Calculated properties

intermediate in the aqueous cleavage of the In-N bond of [In(OH)3-NH2]⁻ (a cluster model of InN in an alkali) by H3PO4, 3 further explicit waters, etchant at 1 mol/L, a path on which the metal first binds the new group; at this point: with the bond whole and a new group other than water on the metal / ωB97M-V/SMD//B3LYP-D4 / In-N Wiberg bond order (bond to the leaving group) 0.34 / intrinsic atomic orbital charge on the central In 1.54 e / intrinsic atomic orbital charge on the leaving N -0.81 e
first transition state of In-N bond breaking in the wet etching of InN by aqueous HF2⁻ (cluster model In(OH)2(H2O)-NHIn(OH)2(H2O)), 3 further explicit waters, etchant at 1 mol/L, a path on which the metal first binds the new group; at this point: In-F forms / ωB97M-V/SMD//B3LYP-D4 / In-N Wiberg bond order (bond to the leaving group) 0.47 / intrinsic atomic orbital charge on the central In 1.56 e / intrinsic atomic orbital charge on the leaving N -1.01 e / In-F Wiberg bond order (forming bond) 0.12
transition state in the aqueous cleavage of the In-N bond of [In(OH)3-NH2]⁻ (a cluster model of InN in an alkali) by water, 3 further explicit waters, in pure water, hydrolysis; at this point: In-N breaks / ωB97M-V/SMD//B3LYP-D4 / In-N Wiberg bond order (bond to the leaving group) 0.08 / intrinsic atomic orbital charge on the central In 1.56 e / intrinsic atomic orbital charge on the leaving N -0.84 e
the first transition state in the aqueous cleavage of the In-N bond of [In(OH)3-NH2]⁻ (a cluster model of InN in an alkali) by H2O2 (keeping its O-O bond), 3 further explicit waters, etchant at 1 mol/L, a path on which the metal first binds the new group; at this point: In-O forms and 2 H transfers / ωB97M-V/SMD//B3LYP-D4 / In-N Wiberg bond order (bond to the leaving group) 0.33 / intrinsic atomic orbital charge on the central In 1.53 e / intrinsic atomic orbital charge on the leaving N -0.81 e / In-O Wiberg bond order (forming bond) 0.16